Relaxed structures from a DFT study of an As vacancy near the interface of HfO2 on Ga-terminated GaAs(001)

They can include metastable forms and reference structures, such as a clean host or a free molecule. Learned potentials proposed many of the starting structures, and made any amorphous part.

A periodic cell (As39Ga48H2Hf38O87, charge +1), relaxed in r2SCAN:
214
Lattice="11.3358 0 0 0 11.3358 0 0.2078 -0.655 27.7449" pbc="T T T"
Ga 8.297 0.362 0.238
Ga 5.503 8.315 0.249
Ga 3.362 10.859 0.216
Ga 5.908 2.683 0.446
Ga 11.061 3.051 0.385
Ga 2.506 5.54 0.464
Ga 0.396 8.162 0.578
Ga 8.677 5.585 0.774
As 7.186 9.776 1.534
As 4.341 1.281 1.659
As 9.936 1.371 1.746
As 4.2 6.873 1.751
As 1.666 9.823 1.761
As 1.343 4.064 1.907
As 7.152 4.152 1.939
As 10.118 7.043 2.006
Ga 5.796 11.173 3.072
Ga 0.121 11.251 3.086
Ga 2.92 2.656 3.163
Ga 5.688 5.593 3.227
Ga 2.902 8.333 3.243
Ga 8.582 8.525 3.17
Ga 8.588 2.718 3.285
Ga 0.094 5.558 3.394
As 1.495 1.282 4.59
As 7.159 1.253 4.593
As 4.309 4.117 4.604
As 7.152 7.037 4.567
As 4.359 9.795 4.558
As 10.036 9.886 4.58
As 9.97 4.137 4.711
As 1.532 6.976 4.733
Ga 8.605 -0.09 6.035
Ga 0.105 2.714 6.039
Ga 5.767 2.704 5.998
Ga 8.52 5.595 6.03
Ga 0.066 8.441 6.034
Ga 5.75 8.415 6.018
Ga 2.92 11.178 5.989
Ga 2.941 5.527 6.086
As 4.366 1.255 7.379
As 9.95 7.024 7.404
As 7.171 9.818 7.434
As 10.016 1.324 7.46
As 1.513 4.109 7.46
As 7.148 4.143 7.465
As 4.356 6.987 7.461
As 1.495 9.82 7.477
Ga 2.998 2.662 8.789
Ga 11.371 5.588 8.76
Ga 0.087 -0.067 8.895
Ga 5.762 -0.117 8.86
Ga 8.621 2.746 8.882
Ga 5.742 5.573 8.896
Ga 2.903 8.367 8.885
Ga 8.547 8.407 8.861
As 4.302 4.117 10.249
As 1.456 6.891 10.232
As 7.17 1.325 10.28
As 1.575 1.354 10.259
As 10.062 4.189 10.268
As 7.167 6.992 10.324
As 4.343 9.796 10.293
As 9.953 9.837 10.257
Ga 0.594 3.193 11.607
Ga 11.37 8.352 11.552
Ga 2.876 -0.146 11.674
Ga 8.578 -0.072 11.731
Ga 5.782 2.796 11.658
Ga 2.522 5.134 11.655
Ga 8.605 5.542 11.679
Ga 5.62 8.283 11.751
As 10.294 1.53 12.818
As 4.141 6.712 12.997
As 1.483 9.66 12.95
As 4.398 1.349 13.085
As 7.206 4.189 13.136
As 9.876 7.112 13.103
As 7.003 9.768 13.223
Ga 11.133 10.964 14.038
Ga 8.674 2.585 14.22
Ga 2.839 8.191 14.402
Ga 6.109 0.306 14.513
Ga 5.624 5.483 14.498
Ga 8.568 8.605 14.641
O 7.693 1.162 14.896
O 9.762 10.01 14.908
Ga 11.187 6.778 15.02
Ga 4.227 2.473 15.154
O 1.688 6.93 15.23
H 3.519 9.168 15.391
O 4.622 4.219 15.48
O 0.51 -0.096 15.734
O 8.982 3.032 16.035
O 5.613 1.343 16.235
O 5.983 6.182 16.18
O 8.28 7.882 16.364
O 10.987 8.137 16.381
O 3.04 2.221 16.454
O 10.89 5.623 16.468
O 5.576 9.226 16.854
Hf 10.37 10.242 16.912
Hf 1.604 0.922 17.042
Hf 7.796 1.555 16.999
O 3.334 -0.158 17.093
O 8.67 -0.126 17.212
O 0.672 2.758 17.171
O 3.651 7.247 17.249
Hf 10.339 3.844 17.332
Hf 4.358 5.213 17.345
Hf 1.631 7.006 17.315
Hf 6.412 7.626 17.526
O 2.301 5.101 17.649
Hf 9.776 7.258 17.835
O 1.809 8.997 17.81
Hf 3.879 9.433 17.905
Hf 4.493 1.424 18.047
O 11.328 0.275 18.18
O 9.184 5.318 18.387
O 9.132 2.372 18.538
O 4.137 3.476 18.451
O 6.526 1.889 18.637
O 10.33 9.142 18.624
O 5.47 6.03 18.761
Hf 1.974 3.535 18.87
O 0.242 6.983 18.886
O 7.978 7.783 18.887
O 2.469 1.496 18.999
O 4.892 -0.251 19.114
O 11.249 3.901 19.21
O 5.092 8.436 19.362
Hf 0.88 9.011 19.648
Hf 10.584 1.138 19.864
O 2.572 7.272 19.994
O 2.719 10.074 20.071
Hf 9.597 4.71 20.245
Hf 7.643 2.113 20.315
O 8.82 0.451 20.416
Hf 4.55 6.735 20.549
O 2.256 4.568 20.584
O 0.197 10.756 20.654
Hf 7.931 8.047 20.834
Hf 4.873 9.957 20.833
O 7.693 4.098 20.865
O 0.793 1.887 21.049
O 9.719 2.735 21.085
O 9.263 6.545 21.144
Hf 2.297 0.437 21.171
O 5.031 4.756 21.32
O 6.777 9.69 21.301
O 6.464 6.804 21.378
Hf 1.443 6.397 21.467
O 0.504 8.214 21.495
O 11.151 5.091 21.561
O 9.259 9.395 21.608
O 3.487 2.179 21.709
O 6.732 1.153 21.809
O 4.375 8.333 21.956
O 4.161 -0.068 22.135
Hf 3.389 4.064 22.242
Hf 8.079 -0.387 22.285
O 3.213 6.219 22.419
Hf 11.263 3.124 22.466
Hf 6.674 4.948 22.468
Hf 11.068 9.851 22.636
O 1.612 10.749 22.759
Hf 10.032 6.302 23.12
O 9.901 0.181 23.156
O 1.632 3.888 23.237
Hf 4.717 1.469 23.408
O 7.971 6.24 23.374
O 0.686 6.443 23.518
O 6.363 3.046 23.582
O 9.899 4.228 23.553
O 10.101 8.32 23.73
Hf 4.141 7.626 23.869
O 0.346 1.955 24.021
O 5.542 5.632 24.061
O 7.652 10.252 24.085
O 3.908 3.403 24.2
O 4.347 9.77 24.418
O 2.989 1.101 24.502
O 6.023 7.988 24.585
O 2.295 8.296 24.552
Hf 2.412 10.38 24.714
O 5.897 0.705 24.847
O 11.498 10.221 24.779
Hf 1.92 2.913 25.092
Hf 10.558 0.707 25.158
O 3.328 6.121 25.233
O 9.14 2.151 25.311
O 9.635 6.278 25.304
Hf 7.391 6.527 25.319
Hf 6.155 9.852 25.301
Hf 7.129 2.35 25.351
Hf 1.381 6.564 25.422
O 7.756 4.387 25.533
Hf 9.851 4.24 25.587
O 0.605 4.564 25.578
Hf 9.892 8.792 25.635
Hf 4.739 4.694 25.707
O 7.984 8.347 26.131
O 0.511 1.795 26.461
O 9.566 10.673 26.469
O 11.421 7.923 26.555
O 2.474 10.633 26.625
O 5.718 3.062 26.652
O 3.08 3.868 26.661
O 5.84 6.229 26.708
O 7.306 0.933 27.211
O 5.072 9.258 27.169
H 8.227 5.914 27.488
O 1.754 6.292 27.521
O 10.028 3.729 27.588

A periodic cell (As39Ga48H2Hf38O87, charge +1), relaxed in r2SCAN:
214
Lattice="11.3358 0 0 0 11.3358 0 0.2078 -0.655 27.7449" pbc="T T T"
Ga 8.299 0.358 0.232
Ga 5.5 8.32 0.246
Ga 3.359 10.864 0.21
Ga 5.914 2.676 0.441
Ga 11.061 3.046 0.375
Ga 2.509 5.538 0.472
Ga 0.393 8.16 0.586
Ga 8.681 5.577 0.775
As 7.187 9.771 1.538
As 4.346 1.276 1.66
As 9.938 1.363 1.746
As 4.208 6.875 1.758
As 1.669 9.823 1.761
As 1.344 4.05 1.904
As 7.155 4.144 1.94
As 10.119 7.033 2.013
Ga 0.122 11.24 3.089
Ga 5.795 11.165 3.077
Ga 2.919 2.642 3.164
Ga 5.698 5.588 3.23
Ga 2.907 8.337 3.247
Ga 8.579 8.512 3.176
Ga 8.589 2.71 3.288
Ga 0.1 5.543 3.393
As 7.155 1.247 4.599
As 1.504 1.258 4.6
As 4.305 4.113 4.598
As 7.164 7.021 4.587
As 4.361 9.793 4.578
As 10.042 9.866 4.586
As 9.977 4.123 4.716
As 1.538 6.966 4.727
Ga 8.603 -0.108 6.028
Ga 0.113 2.693 6.033
Ga 5.748 2.697 5.993
Ga 0.07 8.41 6.041
Ga 5.748 8.396 6.029
Ga 2.92 11.163 6.029
Ga 2.955 5.532 6.086
Ga 8.547 5.582 6.053
As 4.344 1.282 7.41
As 1.515 4.107 7.448
As 7.178 9.799 7.428
As 10.03 1.298 7.452
As 7.126 4.146 7.456
As 4.356 6.975 7.488
As 9.992 6.991 7.453
As 1.512 9.745 7.508
Ga 5.749 -0.133 8.831
Ga 8.572 2.707 8.821
Ga 3.009 2.756 8.825
Ga 0.126 5.575 8.822
Ga 0.073 -0.148 8.869
Ga 5.744 5.575 8.93
Ga 8.567 8.397 8.861
Ga 2.891 8.279 8.986
As 1.633 1.274 10.204
As 7.2 1.259 10.239
As 9.962 4.225 10.227
As 4.329 4.155 10.326
As 7.173 7.025 10.336
As 4.34 9.809 10.28
As 9.95 9.806 10.291
As 1.533 6.733 10.426
Ga 11.261 2.518 11.267
Ga 5.8 2.697 11.595
Ga 11.387 8.297 11.554
Ga 8.552 5.579 11.749
Ga 8.466 -0.177 11.774
Ga 2.995 -0.095 11.751
Ga 5.717 8.438 11.76
Ga 2.837 5.145 12.112
As 10.088 1.351 12.944
As 1.52 9.654 12.895
As 4.344 1.486 13.101
As 7.129 4.181 13.11
As 4.301 6.958 13.064
As 9.821 7.172 13.124
As 6.905 9.926 13.332
Ga 11.169 10.844 14.049
Ga 3.031 3.347 14.144
Ga 8.594 2.682 14.268
Ga 5.553 5.482 14.484
Ga 2.823 8.262 14.463
Ga 5.929 0.538 14.687
Ga 8.483 8.665 14.681
O 7.61 1.288 14.933
O 9.743 10.01 14.94
Ga 11.156 6.826 15.024
O 2.208 2.158 15.235
O 4.19 4.392 15.247
O 1.665 6.964 15.206
H 3.362 9.307 15.488
O 0.548 -0.197 15.723
O 9.05 3.042 16.054
O 5.997 6.006 16.203
O 8.241 7.833 16.354
O 10.983 8.168 16.399
O 5.764 1.107 16.479
O 10.907 5.662 16.476
Hf 1.642 1.088 16.763
O 5.578 9.139 16.763
Hf 10.4 10.29 16.944
O 3.383 0.032 16.989
Hf 7.805 1.564 17.046
O 3.633 7.246 17.137
O 8.681 -0.108 17.23
Hf 4.247 5.192 17.219
O 0.763 2.879 17.274
Hf 1.61 7.031 17.308
Hf 10.366 3.896 17.363
Hf 6.356 7.54 17.517
O 2.251 5.156 17.754
Hf 9.759 7.301 17.841
O 1.85 9.023 17.814
Hf 3.904 9.503 17.769
O 11.342 0.41 18.076
Hf 4.599 1.366 18.111
O 4.015 3.37 18.113
O 9.187 5.356 18.39
O 9.151 2.425 18.566
O 10.334 9.188 18.644
O 6.546 1.936 18.747
O 5.354 5.953 18.719
O 2.529 1.51 18.947
Hf 1.944 3.513 18.945
O 0.23 7.033 18.886
O 7.929 7.785 18.868
O 4.925 -0.353 19.057
O 11.238 3.969 19.252
O 5.025 8.399 19.28
Hf 0.911 9.024 19.651
Hf 10.605 1.169 19.805
O 2.549 7.3 20.011
O 2.721 10.098 20.089
Hf 9.595 4.746 20.255
O 8.85 0.471 20.422
Hf 7.689 2.139 20.383
Hf 4.517 6.698 20.491
O 2.29 4.61 20.618
O 0.216 10.801 20.622
Hf 7.913 8.062 20.814
Hf 4.82 9.899 20.81
O 7.712 4.132 20.899
O 0.831 1.968 20.963
Hf 2.296 0.469 21.144
O 9.735 2.754 21.098
O 9.265 6.58 21.143
O 5.029 4.749 21.307
O 6.444 6.805 21.327
O 6.754 9.703 21.257
Hf 1.444 6.418 21.491
O 0.51 8.245 21.506
O 11.15 5.123 21.578
O 9.256 9.401 21.589
O 3.494 2.212 21.709
O 6.753 1.17 21.854
O 4.376 8.303 21.944
O 4.185 -0.046 22.072
Hf 8.069 -0.397 22.268
Hf 3.405 4.092 22.288
O 3.205 6.226 22.447
Hf 11.271 3.144 22.455
Hf 6.664 4.984 22.461
Hf 11.066 9.874 22.619
O 1.612 10.781 22.741
Hf 10.027 6.328 23.122
O 9.882 0.182 23.162
O 1.633 3.901 23.252
Hf 4.727 1.466 23.383
O 7.959 6.279 23.367
O 0.678 6.467 23.537
O 6.349 3.071 23.579
O 9.91 4.245 23.554
O 10.098 8.347 23.723
Hf 4.141 7.626 23.869
O 0.347 1.954 23.998
O 5.519 5.647 24.052
O 7.627 10.24 24.063
O 3.907 3.4 24.223
O 4.347 9.793 24.384
O 2.993 1.104 24.479
O 6.011 7.996 24.606
O 2.305 8.305 24.562
Hf 2.405 10.392 24.701
O 5.898 0.723 24.843
O 11.507 10.234 24.768
Hf 10.55 0.716 25.141
Hf 1.919 2.911 25.093
O 3.33 6.128 25.25
O 9.138 2.167 25.306
Hf 7.127 2.368 25.336
O 9.633 6.296 25.3
Hf 7.39 6.546 25.321
Hf 6.138 9.875 25.29
Hf 1.385 6.568 25.433
O 7.753 4.406 25.519
Hf 9.849 4.255 25.583
O 0.605 4.569 25.586
Hf 9.9 8.798 25.633
Hf 4.74 4.698 25.713
O 7.996 8.354 26.136
O 0.511 1.797 26.448
O 9.568 10.68 26.46
O 11.426 7.929 26.562
O 2.486 10.651 26.613
O 5.73 3.069 26.657
O 3.084 3.871 26.668
O 5.846 6.232 26.712
O 7.305 0.923 27.206
O 5.066 9.261 27.165
H 8.235 5.906 27.488
O 1.753 6.29 27.534
O 10.028 3.724 27.583

A periodic cell (As39Ga48H2Hf38O87, charge +3), relaxed in r2SCAN:
214
Lattice="11.3358 0 0 0 11.3358 0 0.2078 -0.655 27.7449" pbc="T T T"
Ga 8.301 0.361 0.232
Ga 5.508 8.312 0.234
Ga 3.366 10.862 0.199
Ga 5.908 2.68 0.432
Ga 11.056 3.052 0.374
Ga 2.51 5.543 0.455
Ga 0.395 8.167 0.567
Ga 8.673 5.589 0.756
As 7.182 9.781 1.525
As 4.336 1.287 1.645
As 9.929 1.377 1.745
As 4.2 6.888 1.745
As 1.661 9.835 1.745
As 1.337 4.069 1.889
As 7.145 4.16 1.923
As 10.114 7.048 1.992
Ga 5.79 11.18 3.042
Ga 2.91 2.666 3.123
Ga 8.58 8.533 3.141
Ga 0.115 11.253 3.055
Ga 5.692 5.608 3.199
Ga 2.899 8.354 3.217
Ga 8.574 2.727 3.261
Ga 0.093 5.56 3.361
As 4.352 9.818 4.544
As 1.486 1.293 4.558
As 7.14 1.264 4.575
As 4.297 4.133 4.566
As 7.155 7.051 4.552
As 10.028 9.89 4.561
As 9.962 4.146 4.683
As 1.527 6.986 4.697
Ga 2.915 -0.119 5.949
Ga 5.734 2.719 5.945
Ga 8.586 -0.087 5.991
Ga 0.079 2.705 5.984
Ga 2.953 5.558 6.031
Ga 8.535 5.615 5.992
Ga 0.054 8.43 5.984
Ga 5.751 8.436 5.979
As 4.338 1.303 7.374
As 9.993 1.327 7.431
As 1.5 4.126 7.382
As 7.127 4.165 7.402
As 4.355 7.011 7.436
As 9.964 7.024 7.405
As 1.484 9.829 7.411
As 7.161 9.835 7.412
Ga 2.945 2.743 8.737
Ga 0.077 5.561 8.709
Ga 5.747 -0.082 8.808
Ga 11.376 -0.125 8.816
Ga 8.541 2.736 8.797
Ga 5.784 5.62 8.836
Ga 2.915 8.435 8.815
Ga 8.548 8.424 8.82
As 1.597 1.293 10.171
As 4.35 4.125 10.215
As 9.958 4.247 10.191
As 1.428 6.964 10.185
As 7.152 1.322 10.264
As 7.171 7.037 10.308
As 4.342 9.848 10.26
As 9.912 9.848 10.256
Ga 11.2 2.503 11.217
Ga 3.181 5.848 11.384
Ga 11.317 8.373 11.564
Ga 2.883 -0.14 11.687
Ga 5.792 2.781 11.66
Ga 8.566 5.598 11.709
Ga 5.737 8.466 11.718
Ga 8.46 -0.139 11.752
As 10.088 1.365 12.943
As 1.483 9.653 12.917
As 4.394 1.344 13.08
As 7.168 4.216 13.123
As 4.338 7.008 13.122
As 9.852 7.128 13.118
As 6.98 9.855 13.306
Ga 11.149 10.862 14.08
Ga 8.576 2.654 14.282
Ga 5.65 5.51 14.525
Ga 2.774 8.28 14.493
Ga 6.029 0.338 14.7
Ga 8.534 8.599 14.693
O 7.644 1.212 14.906
Ga 3.781 2.739 14.856
O 9.763 9.967 14.931
Ga 11.169 6.766 15.038
O 1.68 6.934 15.201
O 4.386 4.363 15.327
H 3.449 9.282 15.441
O 0.53 -0.132 15.737
O 8.985 3.023 16.055
O 6.006 6.072 16.229
O 3.098 2.109 16.328
O 5.757 1.022 16.422
O 8.256 7.828 16.368
O 10.974 8.105 16.395
O 10.923 5.584 16.454
O 5.544 9.152 16.852
Hf 10.393 10.211 16.957
O 3.321 -0.201 17.128
Hf 1.615 0.903 17.059
Hf 7.811 1.497 17.052
O 0.724 2.752 17.136
O 8.682 -0.19 17.212
O 3.63 7.214 17.225
Hf 10.37 3.809 17.346
Hf 1.606 6.968 17.328
Hf 4.325 5.191 17.352
Hf 6.39 7.582 17.572
O 2.28 5.075 17.679
O 1.795 8.961 17.812
Hf 9.764 7.232 17.866
Hf 3.863 9.399 17.942
Hf 4.536 1.368 18.028
O 11.327 0.268 18.178
O 4.125 3.43 18.375
O 9.206 5.287 18.388
O 9.169 2.332 18.545
O 6.544 1.903 18.681
O 10.334 9.112 18.65
O 5.429 6 18.771
Hf 1.981 3.508 18.923
O 0.231 6.946 18.888
O 7.971 7.765 18.897
O 2.474 1.478 18.975
O 4.909 -0.277 19.132
O 11.266 3.858 19.214
O 5.104 8.406 19.371
Hf 0.903 8.977 19.675
Hf 10.587 1.119 19.883
O 2.561 7.269 19.999
O 2.734 10.048 20.062
Hf 9.609 4.688 20.256
O 8.822 0.431 20.432
Hf 7.649 2.097 20.358
O 2.288 4.566 20.596
Hf 4.545 6.713 20.577
O 0.218 10.736 20.652
O 7.712 4.089 20.88
Hf 7.94 8.029 20.854
Hf 4.892 9.939 20.851
O 0.817 1.883 21.039
O 9.732 2.714 21.096
O 9.276 6.527 21.138
Hf 2.308 0.418 21.172
O 5.045 4.737 21.326
O 6.786 9.666 21.334
O 6.465 6.789 21.377
Hf 1.453 6.376 21.493
O 0.502 8.187 21.51
O 11.168 5.071 21.558
O 9.269 9.379 21.62
O 3.496 2.168 21.708
O 6.735 1.128 21.838
O 4.376 8.319 21.965
O 4.165 -0.084 22.136
Hf 8.093 -0.408 22.308
Hf 3.413 4.047 22.267
O 3.231 6.205 22.428
Hf 11.278 3.107 22.475
Hf 6.687 4.94 22.477
Hf 11.078 9.838 22.645
O 1.624 10.734 22.757
Hf 10.041 6.296 23.122
O 9.92 0.178 23.15
O 1.645 3.878 23.242
Hf 4.729 1.448 23.409
O 7.98 6.247 23.37
O 9.91 4.219 23.548
O 0.697 6.426 23.523
O 6.37 3.041 23.578
O 10.115 8.307 23.737
Hf 4.154 7.618 23.882
O 0.366 1.94 24.027
O 5.551 5.628 24.064
O 7.696 10.235 24.118
O 3.92 3.388 24.213
O 4.358 9.764 24.424
O 3.002 1.089 24.503
O 6.037 7.984 24.59
O 2.304 8.287 24.555
Hf 2.421 10.371 24.712
O 5.918 0.692 24.843
O 11.504 10.214 24.778
Hf 1.932 2.903 25.099
Hf 10.568 0.698 25.159
O 3.336 6.113 25.241
O 9.151 2.144 25.308
Hf 7.142 2.347 25.342
O 9.642 6.266 25.303
Hf 7.403 6.52 25.32
Hf 6.169 9.848 25.305
Hf 1.389 6.56 25.424
O 7.765 4.382 25.531
Hf 9.864 4.231 25.579
O 0.617 4.553 25.585
Hf 9.89 8.79 25.637
Hf 4.75 4.688 25.709
O 7.991 8.334 26.153
O 0.515 1.789 26.466
O 9.582 10.669 26.482
O 5.728 3.055 26.646
O 11.421 7.919 26.552
O 2.465 10.632 26.625
O 3.094 3.862 26.671
O 5.847 6.224 26.712
O 7.31 0.928 27.215
O 5.078 9.261 27.172
H 8.218 5.929 27.491
O 1.761 6.299 27.526
O 10.023 3.729 27.589

A periodic cell (As39Ga48H2Hf38O87, charge +2, net moment 1 μB), relaxed in r2SCAN:
214
Lattice="11.3358 0 0 0 11.3358 0 0.2078 -0.655 27.7449" pbc="T T T"
Ga 8.301 0.36 0.234
Ga 5.506 8.311 0.239
Ga 3.365 10.86 0.205
Ga 5.91 2.681 0.437
Ga 11.058 3.049 0.377
Ga 2.509 5.54 0.458
Ga 0.396 8.165 0.57
Ga 8.675 5.587 0.76
As 7.182 9.781 1.527
As 4.337 1.287 1.648
As 9.93 1.375 1.746
As 4.199 6.884 1.747
As 1.662 9.832 1.751
As 1.337 4.068 1.895
As 7.146 4.16 1.929
As 10.113 7.048 1.995
Ga 2.912 2.665 3.138
Ga 5.791 11.182 3.053
Ga 0.116 11.254 3.069
Ga 5.689 5.607 3.211
Ga 2.899 8.349 3.228
Ga 8.58 8.534 3.151
Ga 8.578 2.728 3.271
Ga 0.091 5.561 3.372
As 4.352 9.816 4.548
As 1.486 1.295 4.57
As 7.143 1.267 4.583
As 4.296 4.134 4.579
As 7.153 7.051 4.557
As 10.029 9.892 4.569
As 9.963 4.147 4.693
As 1.525 6.984 4.709
Ga 2.914 -0.126 5.964
Ga 8.593 -0.078 6.008
Ga 0.085 2.713 6.011
Ga 5.743 2.725 5.966
Ga 8.528 5.614 6.007
Ga 0.059 8.437 6.005
Ga 5.75 8.437 5.992
Ga 2.939 5.547 6.054
As 4.339 1.301 7.375
As 9.996 1.334 7.446
As 1.498 4.126 7.421
As 7.139 4.161 7.425
As 4.35 7.008 7.439
As 9.961 7.026 7.408
As 1.478 9.842 7.434
As 7.162 9.839 7.418
Ga 11.366 5.549 8.748
Ga 5.747 -0.078 8.819
Ga 2.931 2.697 8.772
Ga 8.582 2.754 8.845
Ga 5.775 5.617 8.846
Ga 2.909 8.429 8.825
Ga 8.549 8.425 8.831
Ga 11.388 -0.083 8.861
As 1.543 1.337 10.223
As 4.346 4.114 10.211
As 1.414 6.965 10.184
As 7.155 1.33 10.265
As 10.001 4.2 10.251
As 7.165 7.036 10.31
As 4.34 9.843 10.26
As 9.916 9.855 10.256
Ga 3.094 5.762 11.411
Ga 2.865 -0.123 11.646
Ga 0.282 2.915 11.59
Ga 11.323 8.386 11.572
Ga 8.501 -0.097 11.749
Ga 5.8 2.793 11.667
Ga 8.579 5.581 11.677
Ga 5.727 8.458 11.719
As 10.152 1.429 12.863
As 1.471 9.687 12.925
As 4.387 1.347 13.068
As 7.191 4.213 13.133
As 4.312 6.985 13.093
As 9.84 7.132 13.107
As 6.983 9.869 13.288
Ga 11.117 10.928 14.062
Ga 8.631 2.62 14.258
Ga 5.64 5.504 14.502
Ga 2.765 8.28 14.457
Ga 6.025 0.348 14.677
Ga 8.532 8.61 14.674
Ga 3.735 2.758 14.817
O 7.638 1.225 14.904
O 9.763 9.976 14.93
Ga 11.162 6.763 15.016
O 1.672 6.935 15.189
O 4.369 4.366 15.319
H 3.44 9.249 15.445
O 0.524 -0.123 15.732
O 9.003 3.008 16.053
O 5.999 6.067 16.215
O 3.107 2.095 16.308
O 5.765 0.99 16.424
O 8.257 7.829 16.36
O 10.975 8.104 16.386
O 10.92 5.59 16.452
O 5.548 9.14 16.843
Hf 10.398 10.212 16.94
Hf 1.615 0.904 17.046
Hf 7.809 1.495 17.034
O 3.315 -0.207 17.128
O 0.731 2.758 17.134
O 8.692 -0.183 17.215
O 3.623 7.211 17.223
Hf 10.371 3.81 17.335
Hf 4.319 5.191 17.334
Hf 1.598 6.969 17.304
Hf 6.399 7.571 17.551
O 2.275 5.078 17.67
O 1.794 8.956 17.809
Hf 9.767 7.233 17.851
Hf 3.866 9.387 17.921
Hf 4.538 1.363 18.009
O 11.333 0.268 18.176
O 4.12 3.429 18.359
O 9.208 5.285 18.382
O 9.164 2.338 18.552
O 10.335 9.11 18.641
O 6.54 1.908 18.671
O 5.428 5.995 18.761
Hf 1.983 3.508 18.91
O 0.234 6.945 18.881
O 7.972 7.756 18.89
O 2.473 1.479 18.972
O 4.908 -0.28 19.123
O 11.265 3.85 19.212
O 5.098 8.402 19.365
Hf 0.898 8.973 19.665
Hf 10.588 1.121 19.873
O 2.564 7.266 20.006
O 2.73 10.045 20.062
Hf 9.61 4.683 20.248
Hf 7.649 2.096 20.342
O 8.824 0.43 20.427
O 2.287 4.561 20.593
Hf 4.545 6.709 20.564
O 0.213 10.733 20.65
Hf 7.938 8.024 20.843
Hf 4.886 9.936 20.837
O 7.711 4.086 20.874
O 0.813 1.876 21.041
O 9.731 2.713 21.098
O 9.273 6.521 21.136
Hf 2.307 0.414 21.166
O 5.045 4.733 21.323
O 6.784 9.664 21.317
O 6.465 6.784 21.372
Hf 1.454 6.374 21.488
O 0.499 8.184 21.506
O 11.166 5.068 21.554
O 9.267 9.374 21.613
O 3.495 2.165 21.708
O 6.734 1.126 21.828
O 4.379 8.315 21.961
O 4.166 -0.087 22.13
Hf 8.088 -0.41 22.295
Hf 3.411 4.045 22.263
O 3.229 6.2 22.428
Hf 11.277 3.105 22.47
Hf 6.687 4.936 22.471
Hf 11.076 9.835 22.638
O 1.622 10.732 22.754
Hf 10.04 6.292 23.117
O 9.914 0.17 23.151
O 1.644 3.875 23.24
Hf 4.73 1.445 23.403
O 7.979 6.242 23.369
O 9.911 4.218 23.547
O 0.695 6.423 23.522
O 6.37 3.034 23.576
O 10.113 8.306 23.733
Hf 4.152 7.615 23.874
O 0.362 1.938 24.024
O 5.551 5.622 24.062
O 7.68 10.234 24.103
O 3.92 3.385 24.211
O 4.356 9.76 24.419
O 3 1.086 24.499
O 6.033 7.978 24.588
O 2.302 8.284 24.551
Hf 2.419 10.369 24.71
O 5.912 0.691 24.844
O 11.505 10.211 24.776
Hf 1.931 2.899 25.096
Hf 10.565 0.695 25.156
O 3.334 6.11 25.238
O 9.149 2.141 25.305
Hf 7.139 2.343 25.343
O 9.642 6.264 25.301
Hf 7.401 6.516 25.319
Hf 6.165 9.843 25.302
Hf 1.388 6.556 25.423
O 7.764 4.378 25.527
Hf 9.862 4.229 25.58
O 0.615 4.551 25.582
Hf 9.893 8.787 25.635
Hf 4.748 4.687 25.709
O 7.991 8.333 26.143
O 0.515 1.786 26.463
O 9.576 10.666 26.475
O 5.727 3.054 26.646
O 11.423 7.917 26.551
O 2.47 10.627 26.622
O 3.09 3.86 26.668
O 5.846 6.221 26.71
O 7.312 0.931 27.213
O 5.075 9.256 27.168
H 8.224 5.919 27.481
O 1.759 6.294 27.524
O 10.024 3.726 27.586
